DFT results

stishovite (silica) by non-SCC DFTB (tight binding) → energy relative to the Cmce structure 145.2 meV/atom
lead(II) oxide (PbO) in P63mc by DFT-LDA (remark: doubtful: it includes the strain energy of another functional's geometry) → energy relative to the Cmce structure 171.9 meV/atom
SnBi in I-4m2 by PET-OMat-S (machine-learned potential) → energy relative to the Cmce structure -23.79 meV/atom
tin monoxide (SnO) in Fm-3m by r2SCAN meta-GGA (remark: doubtful: it includes the strain energy of another functional's geometry) → energy relative to the Cmce structure 449.3 meV/atom